First-principles data

Formula; Symmetry; Case; Functional; Remark; Result
Cu2Ga2Te3Se; C2; -; HSE06 hybrid DFT; -; "theoretical least direct gap 1.32 eV; theoretical band gap with spin-orbit coupling 1.13 eV"
Cu2GeTeS2; Cc; -; the study of doping limits (r²SCAN, against HSE06's band edges); -; "p-type doping limit above the valence-band top -0.46 eV; n-type doping limit below the conduction-band bottom 0.43 eV"
Fe4RhAl2; R-3m; -; r2SCAN meta-GGA; -; formation energy -0.4 eV/atom
ScMnGe; Pnma; (201) surface; r2SCAN meta-GGA; -; surface energy 1.6 J/m2
scandium molybdenum oxide Sc2MoO6; P321; -; HSE06 hybrid DFT; -; theoretical least direct gap 3.79 eV
perovskite NdCrO3; -; element: Cr; PBEsol+U+V (U and V by linear response); 4f moments left out; largest moment of an atom by PBEsol+U+V 2.45 μB
palladium thallium selenide Pd5TlSe; P4/mmm; -; r2SCAN meta-GGA; -; "density 11.45 g/cm³; energy above competing phases 5 meV/atom; cohesive energy 3.84 eV/atom; states at Fermi level 0.44 per eV per atom"
yttrium tantalum molybdenum oxide Y16TaMo15O48; P-1; -; r²SCAN+U; -; volume 12 Å³/atom
MgBeSi2P4; I-4; Ge-for-P substitution (Ge_P); the study of a defect (r²SCAN, along one configuration coordinate); -; "width of the defect's emission band at half its height, at 300 K 0.30 eV; defect's Huang-Rhys factor 7.0"
Li3Ni4SbO8; C2/m; -; r²SCAN+rVV10; -; volume 9 Å³/atom
Ag2BeSiO4; I-4; -; r2SCAN meta-GGA; -; bulk modulus 141 GPa
orthorhombic CaMnO3; -; (100) surface plane; HSE06, as a correction to r²SCAN; -; "electron affinity by HSE06 5.05 eV; ionisation energy by HSE06 7.65 eV"
rubidium copper zirconium telluride RbCuZrTe3; P21/m; -; the study of doping limits (r²SCAN+rVV10, against HSE06's band edges); -; n-type doping limit below the conduction-band bottom -0.35 eV
2H-MoSe2; -; (0001) surface plane; band alignment in G0W0 (on r²SCAN's bands); -; "ionisation energy by G0W0 5.63 eV; electron affinity by G0W0 4.34 eV; margin for making hydrogen at pH 7 by G0W0 -0.31 eV; margin for making oxygen at pH 7 by G0W0 0.37 eV; limiting margin for splitting neutral water by G0W0 at the most stable face -0.31 eV"
potassium vanadium oxide K2V3O8; P-1; -; r²SCAN+U; -; "density 2.90 g/cm³; energy above competing phases 53 meV/atom"
Hf-Ir-Al compound Hf2IrAl8; P4/mmm; -; r2SCAN meta-GGA; -; "spin polarisation of the current, negative for the minority spin 0.00 %; lowest plasma frequency of any direction 3.17 eV; highest plasma frequency of any direction 5.56 eV; resistivity times mean free path 14.9 10⁻¹⁶ Ω m²; resistivity times mean free path, along the best axis 11.8 10⁻¹⁶ Ω m²; resistivity times mean free path, along the worst axis 30.6 10⁻¹⁶ Ω m²"